First-principles data

C14H16N6O4 [P21] | r²SCAN+rVV10 | C–H nearest-neighbor distance 1.08 Å | N–N nearest-neighbor distance 1.13 Å | C–C nearest-neighbor distance 1.39 Å | C–O nearest-neighbor distance 1.39 Å
Ba2Zn7Al [P-4m2] | r2SCAN meta-GGA | Zn–Zn nearest-neighbor distance 2.58 Å | Zn–Al nearest-neighbor distance 2.62 Å | Ba–Zn nearest-neighbor distance 3.46 Å
ReNa3Rb2O6 [C2/m] | r2SCAN meta-GGA | Re–O nearest-neighbor distance 1.87 Å | Na–O nearest-neighbor distance 2.37 Å | Rb–O nearest-neighbor distance 2.67 Å
AlZn3Cu4La2 [P-4m2] | r2SCAN meta-GGA | Cu–Zn nearest-neighbor distance 2.44 Å | Cu–Al nearest-neighbor distance 2.50 Å | La–Cu nearest-neighbor distance 3.18 Å
InPd12Zr3 [P4/mmm] | r2SCAN meta-GGA | Zr–Pd nearest-neighbor distance 2.76 Å | Pd–Pd nearest-neighbor distance 2.82 Å | Pd–In nearest-neighbor distance 2.83 Å
In5RhCe [P4/mmm] | r2SCAN meta-GGA | Rh–In nearest-neighbor distance 2.76 Å | In–In nearest-neighbor distance 2.94 Å | Ce–In nearest-neighbor distance 3.28 Å
Mn2Ni5Zn2 [C2/m] | r2SCAN meta-GGA | Ni–Ni nearest-neighbor distance 2.44 Å | Ni–Zn nearest-neighbor distance 2.45 Å | Mn–Ni nearest-neighbor distance 2.48 Å
WF5 [C2/c] | r²SCAN+U+rVV10 | W–F nearest-neighbor distance 1.85 Å
VRuAu [P4/nmm] | r2SCAN meta-GGA | V–Ru nearest-neighbor distance 2.47 Å | Au–Au nearest-neighbor distance 2.89 Å
GaMnY [Pnma] | r2SCAN meta-GGA | Mn–Ga nearest-neighbor distance 2.61 Å | Y–Ga nearest-neighbor distance 3.06 Å
V6O11F [P1] | r²SCAN+U | V–O nearest-neighbor distance 1.73 Å | V–F nearest-neighbor distance 2.01 Å
Al16Pt7Hf6 [Fm-3m] | r2SCAN meta-GGA | Pt–Al nearest-neighbor distance 2.51 Å | Hf–Al nearest-neighbor distance 2.88 Å
Cu9MgSb2 [R-3m] | r2SCAN meta-GGA | Cu–Cu nearest-neighbor distance 2.45 Å | Cu–Sb nearest-neighbor distance 2.73 Å | Mg–Cu nearest-neighbor distance 2.86 Å
Ag7Se3F [Cm] | r2SCAN meta-GGA | Ag–F nearest-neighbor distance 2.36 Å | Ag–Se nearest-neighbor distance 2.61 Å
HoKSiS4 [P21] | r2SCAN meta-GGA | Si–S nearest-neighbor distance 2.10 Å | Ho–S nearest-neighbor distance 2.76 Å | K–S nearest-neighbor distance 3.21 Å
PdAg3Br2Cl6 [C2/m] | r2SCAN meta-GGA | Pd–Cl nearest-neighbor distance 2.33 Å | Ag–Br nearest-neighbor distance 2.62 Å
Y4BBr6 [C2/c] | r²SCAN+rVV10 | Y–B nearest-neighbor distance 2.51 Å | Y–Br nearest-neighbor distance 2.75 Å
BiPd2F11 [I4/mcm] | r2SCAN meta-GGA | Pd–F nearest-neighbor distance 1.83 Å | Bi–F nearest-neighbor distance 2.35 Å
SnZnAg2Cl6 [R3] | r2SCAN meta-GGA | Zn–Cl nearest-neighbor distance 2.42 Å | Ag–Cl nearest-neighbor distance 2.65 Å | Sn–Cl nearest-neighbor distance 2.76 Å
Zn5Pt2Y4 [P2/m] | r2SCAN meta-GGA | Zn–Zn nearest-neighbor distance 2.58 Å | Pt–Zn nearest-neighbor distance 2.68 Å | Y–Pt nearest-neighbor distance 2.80 Å
(NH4)4P4S8·2H2O [Pbam] | r²SCAN+rVV10 | H–O nearest-neighbor distance 0.97 Å | N–H nearest-neighbor distance 1.02 Å | P–S nearest-neighbor distance 1.99 Å
Zn2HfMg [P4/mmm] | r2SCAN meta-GGA | Hf–Zn nearest-neighbor distance 2.83 Å | Mg–Zn nearest-neighbor distance 2.83 Å
GaTi3C [P4/mbm] | r2SCAN meta-GGA | Ti–C nearest-neighbor distance 2.08 Å | Ti–Ga nearest-neighbor distance 2.76 Å
Fe8Ni2Ge [C2/m] | r2SCAN meta-GGA | Fe–Ni nearest-neighbor distance 2.45 Å | Fe–Fe nearest-neighbor distance 2.47 Å | Fe–Ge nearest-neighbor distance 2.53 Å